crystal, symmetry, case, theory, remark, calculated energy gap [eV]
Sr3Au4Al2, C2/m, "(010) surface, 6.9 Å film", hybrid DFT (HSE06), -, 0.00
CrW2V5(100) surface, I4/mmm, 8.5 Å film, HISS, -, 0.00
Y2CuAs2, -, "(11-20) film, about 8 Å thick (on the ordered crystal's own axes), with Au for the outermost Cu", N12, -, 0.00
AgMo6(010) surface, Fmmm, 6.6 Å film, r²SCAN+D3(BJ)-ATM, -, 0.00
Ag2AuPt(010) surface, C2/m, 8.5 Å film, vdW-DF3-opt2, -, 0.00
Zn2Hg2CdS5(11-20) surface, R3m, 6.0 Å film, hybrid DFT (HSE06), -, 2.48
Zr4N, -, "(110) thin film, about 11 Å thick", HSEsol, -, 0.00
Bi2SSe2, R3m, "sheet, 1 layer", HSE06+D3, -, 1.60
Sc4C2SbTe, P-6m2, "(11-20) surface, 8.6 Å film", hybrid DFT (HSE06), -, 0.00
WFeO4Cl, P4/nmm, -, PBEsol+U, not the ground state, 2.09
NiRhMo2(100) surface, I4/mmm, 7.5 Å film, DFT (r2SCAN), -, 0.00
Ni2Si, -, "(100) thin film, about 8 Å thick", SCAN+rVV10, -, 0.00
Cu3Si(0001) surface, P63/mmc, 4.1 Å film, r²SCAN+D4, -, 0.00
Ag8Au(110) surface, I4/mmm, 6.1 Å film, hybrid DFT (HSE06), -, 0.00
Ir2RuSi2, P-3m1, -, hybrid DFT (HSE06), -, 0.00
TaMn2S6, C2/m, -, hybrid DFT (HSE06), -, 0.00
CuYSTe(100) surface, P21/c, 12.4 Å film, vdW-DF, -, 0.66
GeSi5, R32, "(10-11) surface, 11.1 Å film, hydrogen-capped", hybrid DFT (HSE06), -, 1.80
Zn4MgSe4Te(010) surface, Imm2, 8.2 Å film, HSEsol, -, 2.54
Ru5Nb2Ti3(110) surface, P4/mmm, 8.7 Å film, DFT (PBEsol), -, 0.00
BiIn2Sr(001) surface, Pmmn, 15.2 Å film, MS0, -, 0.00
NiNb4As(101) surface, P4/mcc, 7.8 Å film, mTASK, -, 0.00
MoCu4, I4/mmm, -, DFT (PBEsol), -, 0.00
ZnMg3Cd2O6, Cm, -, CAM-B3LYP, -, 5.99
NaKRb4As2, P-6m2, -, LAK, -, 0.42
ordered Rb2S0.5Se0.5(101) surface, P4/mmm, 13.5 Å film, r²SCAN+D3(BJ), -, 2.23
Al2ZnBa2(010) surface, Immm, 13.7 Å film, HISS+SOC, -, 0.00
Mg6Pd5Sn, Immm, "(001) surface, 13.3 Å film", optPBE-vdW, -, 0.00
CoTi4Ge3(101) surface, I4/mcm, 8.8 Å film, HISS, -, 0.00
Pd8Si2P, C2/m, -, hybrid DFT (HSE06), -, 0.00
Cd6Se5Te, P31m, -, vdW-DF, -, 0.74
In2Pd4La, -, "(101) thin film, about 9 Å thick (on the ordered crystal's own axes), with Sn for the outermost In", hybrid DFT (HSE06), -, 0.00